Computed values

Q: What does GGA-PBEsol give for Pb2CuO2F2 [I4/mmm] (on the lattice of Ba2CuO2F2) (remark: without LO-TO splitting)?
A: The top optical phonon is 554 cm⁻¹.

Task: estimate the r²SCAN result for L12 Fe3Ge (+1.6% biaxial strain in the (001) plane, other dimensions held) (remark: without LO-TO splitting).
Answer: top optical phonon 284 cm⁻¹

Q: What does r²SCAN give for CsK4CuO2Se [P4/mmm] (remark: without LO-TO splitting)?
A: The top optical phonon is 637 cm⁻¹.

Q: What does r²SCAN give for SrPtPb3 [I4mm] (at 5 GPa) (remark: without LO-TO splitting)?
A: The top optical phonon is 169 cm⁻¹.

Task: estimate the GGA-PBEsol result for ScIn3Se6 [R3] (on the lattice of ScIn3S6) (remark: without LO-TO splitting).
Answer: top optical phonon 306 cm⁻¹

Q: What does r²SCAN give for Cs2KCuF6 [Fm-3m] (-2.4% biaxial strain in the (111) plane, other dimensions held) (remark: without LO-TO splitting)?
A: The top optical phonon is 513 cm⁻¹.

Task: estimate the SevenNet-l3i5 (machine-learned potential) result for TiCuIn [P6_3mc] (on the lattice of HfCuIn) (remark: doubtful: it relaxed to a cell whose proportions differ from the given one's by over 8%; without LO-TO splitting).
Answer: top optical phonon 183 cm⁻¹

Task: estimate the GGA-PBEsol result for Ti2N2O [I4/mmm] (remark: without LO-TO splitting).
Answer: top optical phonon 772 cm⁻¹

Task: estimate the GGA-PBEsol result for Cs2WO2S2 [C2/c] (-0.75% biaxial strain in the (001) plane) (remark: without LO-TO splitting).
Answer: top optical phonon 887 cm⁻¹

Q: What does SevenNet-l3i5 (machine-learned potential) give for V3Au2 [I4/mmm] (remark: doubtful: it relaxed to a cell whose proportions differ from the given one's by over 8%; without LO-TO splitting)?
A: The top optical phonon is 299 cm⁻¹.

Q: What does r²SCAN give for Ga2Y2BN5 [Imm2] (remark: without LO-TO splitting)?
A: The top optical phonon is 824 cm⁻¹.

Task: estimate the PET-MAD-S 1.6 (machine-learned potential) result for Ba3Lu2O7 [I4/mmm] (at 12 GPa) (remark: without LO-TO splitting).
Answer: top optical phonon 669 cm⁻¹

Task: estimate the PET-MAD-S 1.6 (machine-learned potential) result for CaMgSe2 [P4/mmm] (remark: without LO-TO splitting).
Answer: top optical phonon 240 cm⁻¹

Task: estimate the GGA-PBEsol result for K4H3F [I4/mmm] (at 3 GPa) (remark: without LO-TO splitting).
Answer: top optical phonon 732 cm⁻¹

Task: estimate the r²SCAN result for Na2BaSnBr6 [R3] (remark: without LO-TO splitting).
Answer: top optical phonon 160 cm⁻¹

Task: estimate the GGA-PBEsol result for LaMg2Zn2 [C2/m] (remark: without LO-TO splitting).
Answer: top optical phonon 244 cm⁻¹

Task: estimate the MACE-MPA-0 (machine-learned potential) result for zirconium monotelluride [I4_1md] (remark: without LO-TO splitting).
Answer: top optical phonon 187 cm⁻¹

Task: estimate the PBEsol+D3(BJ) result for CuGa2AsS2 [I-4m2] (remark: without LO-TO splitting).
Answer: top optical phonon 364 cm⁻¹

Q: What does PET-OMat-S (machine-learned potential) give for ordered TiSe0.5S0.5 [Imma] (remark: without LO-TO splitting)?
A: The top optical phonon is 321 cm⁻¹.

Task: estimate the GGA-PBEsol result for Mg2Sc3AlO8 [R-3m] (remark: without LO-TO splitting).
Answer: top optical phonon 649 cm⁻¹

Q: What does r²SCAN+D3(BJ) give for InGa2TeSe2 [P3m1] (+3.6% biaxial strain in the (0001) plane, other dimensions held) (remark: without LO-TO splitting)?
A: The top optical phonon is 277 cm⁻¹.

Task: estimate the GGA-PBEsol result for Hf2Pd3Ag [P4mm] (remark: without LO-TO splitting).
Answer: top optical phonon 188 cm⁻¹

Q: What does MACE-MPA-0 (machine-learned potential) give for Ga2AlB2As5 [Cm] (remark: without LO-TO splitting)?
A: The top optical phonon is 434 cm⁻¹.

Task: estimate the GGA-PBEsol result for PbBi2TiO6 [R3] (on the lattice of PbBi2ZrO6) (remark: without LO-TO splitting).
Answer: top optical phonon 586 cm⁻¹

Task: estimate the r²SCAN result for FePt2Ni [P4/mmm] (remark: without LO-TO splitting).
Answer: top optical phonon 230 cm⁻¹

Task: estimate the GGA-PBEsol result for hafnium(III) nitride [P6_3/mmc] (remark: without LO-TO splitting).
Answer: top optical phonon 667 cm⁻¹

Q: What does HSE give for Ag3Ga2 [P-3m1] (remark: without LO-TO splitting)?
A: The top optical phonon is 190 cm⁻¹.

Task: estimate the GGA-PBEsol result for Pd2AuSn [Fm-3m] (remark: without LO-TO splitting).
Answer: top optical phonon 162 cm⁻¹

Task: estimate the HSE result for SrLuAuS3 [Cmcm] (remark: without LO-TO splitting).
Answer: top optical phonon 314 cm⁻¹

Task: estimate the r²SCAN result for TiIr4Pt [F-43m] (remark: without LO-TO splitting).
Answer: top optical phonon 301 cm⁻¹

Task: estimate the PET-OMat-S (machine-learned potential) result for ordered LaZn2Al0.5Ga1.5 [C222] (remark: without LO-TO splitting).
Answer: top optical phonon 251 cm⁻¹

Task: estimate the GGA-PBEsol result for SnPbGe2 [P3m1] (remark: without LO-TO splitting).
Answer: top optical phonon 216 cm⁻¹